First-principles data

Task: estimate the DFT (PBEsol) result for BaCl₆LaNa (P3) (on the lattice of NaBaLaBr6).
Answer: lowest q = 0 optical phonon frequency ν_opt (minus sign if imaginary) 17.87 1/cm

Q: What does HSE06 hybrid DFT give for CoPtW (Imm2)?
A: The lowest q = 0 optical phonon frequency ν_opt (minus sign if imaginary) is 122.9 1/cm.

Q: What does r2SCAN meta-GGA give for Ag₃CrS₄ (P-43m)?
A: The lowest q = 0 optical phonon frequency ν_opt (minus sign if imaginary) is 31.57 1/cm.

Q: What does DFT (PBEsol) give for N₄NbTi₂Zr (R3m)?
A: The lowest q = 0 optical phonon frequency ν_opt (minus sign if imaginary) is 139.2 1/cm.

Task: estimate the r2SCAN meta-GGA result for ordered Sn₀.₁₂₅Si₀.₈₇₅ (Cm).
Answer: lowest q = 0 optical phonon frequency ν_opt (minus sign if imaginary) 78.11 1/cm

Task: estimate the BEEF-vdW result for Li2H6PtO6 (P-3).
Answer: lowest q = 0 optical phonon frequency ν_opt (minus sign if imaginary) 101.9 1/cm

Q: What does DFT (PBEsol) give for CuGaI4 (I-4) (at 0.5 GPa)?
A: The lowest q = 0 optical phonon frequency ν_opt (minus sign if imaginary) is 40.96 1/cm.

As measured, BeO (P63mc) has an electronic permittivity of 2.95 (square of refractive index), a refractive index of 1.719 (hexagonal, 293 K) and a size of the birefringence of 0.015 (bromellite, at 589 nm).
Q: What does PBEsol+D3(BJ) give for wurtzite BeO (P63mc)?
A: The lowest q = 0 optical phonon frequency ν_opt (minus sign if imaginary) is 324.5 1/cm, the mean clamped-ion dielectric constant is 3.125, the direction-averaged n(0) is 1.768 and the signed birefringence (n_ε − n_ω) is 0.019.

Task: estimate the PET-OMat-S (machine-learned potential) result for TiW₄ (R-3m) (on the lattice of TiTa4).
Answer: lowest q = 0 optical phonon frequency ν_opt (minus sign if imaginary) 129.5 1/cm

Q: What does DFT-LDA give for Ge₅Sn (P3m1) (at 6 GPa)?
A: The lowest q = 0 optical phonon frequency ν_opt (minus sign if imaginary) is 43.85 1/cm.

Task: estimate the MACE-MPA-0 (machine-learned potential) result for YHfPtPd (F-43m).
Answer: lowest q = 0 optical phonon frequency ν_opt (minus sign if imaginary) 20.19 1/cm

Q: What does DFT (PBEsol) give for Br₃CsPd (C2/m)?
A: The lowest q = 0 optical phonon frequency ν_opt (minus sign if imaginary) is 22.77 1/cm.

Q: What does SOGGA give for platinum monoboride (P6₃/mmc)?
A: The lowest q = 0 optical phonon frequency ν_opt (minus sign if imaginary) is 106.3 1/cm.

Task: estimate the SevenNet-0 (machine-learned potential) result for AuCuSn (I4mm).
Answer: lowest q = 0 optical phonon frequency ν_opt (minus sign if imaginary) 72.51 1/cm

Task: estimate the rigid-ion Morse (force field) result for α-quartz SiO2 (P3221).
Answer: lowest q = 0 optical phonon frequency ν_opt (minus sign if imaginary) 166.1 1/cm

Q: What does DFT (PBEsol) give for ordered Ta₁.₅Nb₁.₅Pt (Pmm2)?
A: The lowest q = 0 optical phonon frequency ν_opt (minus sign if imaginary) is 66.57 1/cm.

Q: What does PET-MAD-S 1.6 (machine-learned potential) give for CdLaY (Cmcm)?
A: The lowest q = 0 optical phonon frequency ν_opt (minus sign if imaginary) is 45.44 1/cm.

Q: What does DFT (PBEsol) give for TaV2Mo5 (I4/mmm) (on the lattice of TaNb2Mo5)?
A: The lowest q = 0 optical phonon frequency ν_opt (minus sign if imaginary) is 126.9 1/cm.

Q: What does r2SCAN meta-GGA give for Al5N2P2Sb (R3m) (on the lattice of Ga5N2P2Sb)?
A: The lowest q = 0 optical phonon frequency ν_opt (minus sign if imaginary) is 53.96 1/cm.

Task: estimate the r2SCAN meta-GGA result for Al₄As₂PSb (R3m) (+1% uniaxial strain along [0001]).
Answer: lowest q = 0 optical phonon frequency ν_opt (minus sign if imaginary) 53.42 1/cm, directionally averaged lattice thermal conductivity κ_L at room temperature 35.83 W/(m·K), lattice thermal conductivity perpendicular to the c axis at room temperature 43.11 W/(m·K) and isotopically pure lattice thermal conductivity κ_pure at room temperature, averaged over x, y and z 36.19 W/(m·K)

Q: What does DFT-LDA give for F₂HK₃ (P-3m1)?
A: The lowest q = 0 optical phonon frequency ν_opt (minus sign if imaginary) is 89.99 1/cm.

Q: What does r2SCAN meta-GGA give for AlReSi (I4mm)?
A: The lowest q = 0 optical phonon frequency ν_opt (minus sign if imaginary) is 264.2 1/cm, the directionally averaged lattice thermal conductivity κ_L at room temperature is 24.56 W/(m·K), the lattice thermal conductivity perpendicular to the c axis at room temperature is 25.21 W/(m·K), the c-axis phonon thermal conductivity κ_ph at room temperature is 23.25 W/(m·K) and the isotopically pure lattice thermal conductivity κ_pure at room temperature, averaged over x, y and z is 24.87 W/(m·K).

Task: estimate the HSE06 hybrid DFT result for AlIrMnTa (F-43m) (+1.5% uniaxial strain along [111], other dimensions held).
Answer: lowest q = 0 optical phonon frequency ν_opt (minus sign if imaginary) 168.7 1/cm

Task: estimate the MACE-MPA-0 (machine-learned potential) result for potassium fluoroselenite (P2₁/m) (+1.6% uniaxial strain along [100]).
Answer: lowest q = 0 optical phonon frequency ν_opt (minus sign if imaginary) 38.98 1/cm

Task: estimate the DFT (PBEsol) result for Be3N2 (P63/mmc) (-1.2% biaxial strain in the (0001) plane).
Answer: lowest q = 0 optical phonon frequency ν_opt (minus sign if imaginary) 240.8 1/cm

Q: What does DFT (PBEsol) give for HgCdSe2 (Pmc21)?
A: The lowest q = 0 optical phonon frequency ν_opt (minus sign if imaginary) is 20.85 1/cm.

Task: estimate the r2SCAN meta-GGA result for LiSnAs (R-3m) (-2% biaxial strain in the (10-10) plane).
Answer: lowest q = 0 optical phonon frequency ν_opt (minus sign if imaginary) 61.78 1/cm

Task: estimate the PET-OMAD-S (machine-learned potential) result for MgNZr₃ (Pmmm) (-3.6% uniaxial strain along [100], other dimensions held).
Answer: lowest q = 0 optical phonon frequency ν_opt (minus sign if imaginary) 138.5 1/cm

Q: What does DFT (PBEsol) give for SbSc₃ (Pm-3n)?
A: The lowest q = 0 optical phonon frequency ν_opt (minus sign if imaginary) is 88.56 1/cm.

Q: What does DFT (PBEsol) give for Ga2Al3N5 (I4/mmm) (+3.6% shear strain between [110] and [001])?
A: The lowest q = 0 optical phonon frequency ν_opt (minus sign if imaginary) is 136.2 1/cm, the directionally averaged lattice thermal conductivity κ_L at room temperature is 21.32 W/(m·K), the lattice thermal conductivity perpendicular to the c axis at room temperature is 23.55 W/(m·K) and the isotopically pure lattice thermal conductivity κ_pure at room temperature, averaged over x, y and z is 21.44 W/(m·K).

Task: estimate the DFT (PBEsol) result for CdZn4Se4Te (R3m) (-0.8% biaxial strain in the (11-20) plane).
Answer: lowest q = 0 optical phonon frequency ν_opt (minus sign if imaginary) 23.61 1/cm

Q: What does DFT (PBEsol) give for P₂Ru₂Y (I4/mmm)?
A: The lowest q = 0 optical phonon frequency ν_opt (minus sign if imaginary) is 114.7 1/cm.